Computed values

With PET-OMAD-S (machine-learned potential), we obtain for the Mo_W defect in orthorhombic HfWO₅ (Pmma, no. 51) (1/4 substitution) a substitution energy of 1.0 eV.

With PBE, we obtain for the Cd_In defect (next to 3 As and 1 P) in trigonal ordered In₀.₅Ga₀.₅P₀.₅As₀.₅ (P3m1, no. 156) (1/8 substitution) (remark: doubtful: it includes the strain energy of another functional's geometry) a substitution energy of 0.5 eV.

Calculations on V substituting for Mo in MoCrC2 (P63/mmc) (1 in 8) with PBE (remark: doubtful: it includes the strain energy of another functional's geometry) yield a substitution energy of -0.4 eV.

With r2SCAN, we obtain for the Cl_S defect (site 1 of 4) in trigonal Cd₃Zn₃S₄Se₂ (P3m1, no. 156) (1/12 substitution) (remark: doubtful: it includes the strain energy of another functional's geometry) a substitution energy of 1.1 eV.

With SevenNet-l3i5+D3(BJ) (machine-learned potential), we obtain for the P_Se defect (site 1 of 2) in trigonal ordered In₀.₂₅Ga₀.₇₅Se₀.₅S₀.₅ (P3m1, no. 156) (1/8 substitution) a substitution energy of 1.3 eV.

Calculations on the Pb_Bi defect in anti-ThCr2Si2-type La₂BiO₂ (1/5 substitution) with PBEsol yield a substitution energy of 0.7 eV.

Calculations on the Si_Ga defect in rhombohedral ordered Ga₀.₅In₁.₅O₃ (R3, no. 146) (1/4 substitution) with PBE (remark: doubtful: it includes the strain energy of another functional's geometry) yield a substitution energy of -1.3 eV.

With PBE, we obtain for the Ga_Al defect (5-fold site) in tetragonal BaAl₄ (I4/mmm, no. 139) (doped at 1 in 20, biaxially strained by +1.5% in the (001) plane) (remark: doubtful: it includes the strain energy of another functional's geometry) a substitution energy of -0.3 eV.

With PBEsol, we obtain for the Nb_W defect in tetragonal WReO₆ (P4/mmm, no. 123) (1/4 substitution) (remark: doubtful) a substitution energy of -0.8 eV.

Calculations on P substituting for O (site 2 of 4) in BaSrTi2O6 (P4mm) (1 in 24) with PBE yield a substitution energy of 7.4 eV.

With LDA, we obtain for the Se_N defect (next to 1 Al and 3 In) in rhombohedral ordered In₀.₅Al₀.₅N (R3m, no. 160) (1/14 substitution) (remark: doubtful: it includes the strain energy of another functional's geometry) a substitution energy of 3.3 eV.

Calculations on the S_Cl defect in fluorite-type SrCl₂ (1/16 substitution) with revPBE yield a substitution energy of 3.4 eV.

With r2SCAN, we obtain for the As_Ge defect in trigonal GeSi₄C (P3m1, no. 156) (1/4 substitution) a substitution energy of 0.3 eV.

Calculations on the Si_Al defect in rhombohedral YInScAlO₆ (R3, no. 146) (1/4 substitution) with r2SCAN yield a substitution energy of 3.0 eV.

With SevenNet-l3i5+D3(BJ) (machine-learned potential), we obtain for the As_Se defect (site 5 of 7) in monoclinic ordered W₀.₅Mo₀.₅S₀.₂₅Se₁.₇₅ (Pm, no. 6) (1/14 substitution) a substitution energy of 0.9 eV.

With SCAN, we obtain for the Sb_Sn defect (site 2 of 2) in orthorhombic SnO₂ (Cmmm, no. 65) (doped at 1 in 8, biaxially strained by +1% in the (110) plane) (remark: doubtful: it includes the strain energy of another functional's geometry) a substitution energy of 1.6 eV.

Calculations on N substituting for O in delafossite CuInO2 (R-3m) (1 in 14) with PBE+D3(BJ) (remark: doubtful: it includes the strain energy of another functional's geometry) yield a substitution energy of 3.8 eV.

With PW91, we obtain for the W_Nb defect in tetragonal K₂SbNbO₆ (P4/mmm, no. 123) (1/4 substitution) (remark: doubtful: it includes the strain energy of another functional's geometry) a substitution energy of 1.0 eV.

With PET-OMat-S+D3(BJ) (machine-learned potential), we obtain for the Se_P defect in cubic ordered InAs₀.₇₅P₀.₂₅ (P4̄3m, no. 215) (1/4 substitution) a substitution energy of -0.6 eV.

With PET-MAD-S 1.6 (machine-learned potential), we obtain for Cd substituting for Ag (site 8 of 9) in Mg3Ag13 (P4mm) (1 in 26) a substitution energy of 0.0 eV.

Calculations on the Re_Mo defect (next to 6 S) in trigonal ordered MoS₁.₅Te₀.₅ (P3m1, no. 156) (1/8 substitution) with MACE-MPA-0+D3(BJ) (machine-learned potential) yield a substitution energy of 1.3 eV.

Calculations on the Pb_As defect in trigonal SrInAl₂As (P3m1, no. 156) (1/6 substitution) with optB86b-vdW (remark: doubtful: it includes the strain energy of another functional's geometry) yield a substitution energy of 1.0 eV.

Calculations on the S_N defect (next to 1 Nb and 5 Zr) in orthorhombic Zr₃NbN₄ (Cmmm, no. 65) (1/16 substitution) with PW91 (remark: doubtful: it includes the strain energy of another functional's geometry) yield a substitution energy of 2.6 eV.

Calculations on the Fe_Ni defect in cubic ScNi₂ (Fd3̄m, no. 227) (1/16 substitution) with PBEsol yield a substitution energy of 0.6 eV.